DFT results

PBE+U gives rhombohedral Rb2Mn3SnF12 (R-3m) a max. atomic spin moment m_s of 4.670 Bohr magnetons.
MS2 gives a 2D sheet of CoBr2 a max. atomic spin moment m_s of 2.486 Bohr magnetons.
GGA-PBE gives orthorhombic Fe2GaO4 (Imma) ((001) in-plane biaxial strain of +2.4%) a max. atomic spin moment m_s of 3.314 Bohr magnetons, a strain energy E_s of 6.253 meV per atom and a ⟨σ_∥⟩ (tension positive) of 3.805 GPa.
GGA-PBEsol predicts that orthorhombic VSe (Cmcm) (P = 4 GPa) has a max. atomic spin moment m_s of 1.980 Bohr magnetons.
GGA-PBE gives orthorhombic HfTa2Mn2Ga6 (Pmmn) a max. atomic spin moment m_s of 2.270 Bohr magnetons.
GGA-PBEsol gives orthorhombic MnNiF4 (Cmmm) ((001) in-plane biaxial strain of -1%) a max. atomic spin moment m_s of 4.417 Bohr magnetons, a strain energy E_s of 1.398 meV per atom and a ⟨σ_∥⟩ (tension positive) of -1.456 GPa.
GGA-PBE gives rhombohedral BiFe2AlO6 (R3) (-4.5% biaxial strain in (0001), no Poisson relaxation) a max. atomic spin moment m_s of 3.339 Bohr magnetons, a strain energy E_s of 60.55 meV per atom and a ⟨σ_∥⟩ (tension positive) of -20.94 GPa.
r²SCAN gives orthorhombic ordered Sr0.5Ca0.5Fe2O4 (Imm2) a max. atomic spin moment m_s of 3.840 Bohr magnetons.
r²SCAN gives Ca4NiFe8O17 (P1) a max. atomic spin moment m_s of 4.100 Bohr magnetons.
r²SCAN gives rhombohedral Ni2PbSn2O8 (R-3m) a max. atomic spin moment m_s of 1.700 Bohr magnetons.
HSE gives a 2D sheet of TiPbPBr (cell parameters taken from ZrPbPBr) a max. atomic spin moment m_s of 1.077 Bohr magnetons.
PBE+U predicts that Gd2V2MoCr4 (P21/c) has a max. atomic spin moment m_s of 6.960 Bohr magnetons.
GGA-PBE predicts that tetragonal MnPdGe4 (I4/mcm) has a max. atomic spin moment m_s of 2.860 Bohr magnetons.
r²SCAN gives tetragonal LaTiAl2O6 (I-42m) (P = 1.5 GPa) a max. atomic spin moment m_s of 0.744 Bohr magnetons.
PBE+U predicts that CsVMo2O8 (P-3m1) has a max. atomic spin moment m_s of 1.764 Bohr magnetons.
GGA-PBE gives orthorhombic TiCr2Ge6 (C222) ((001) in-plane biaxial strain of -4.5%) a max. atomic spin moment m_s of 0.952 Bohr magnetons, a strain energy E_s of 59.85 meV per atom and a ⟨σ_∥⟩ (tension positive) of -15.63 GPa.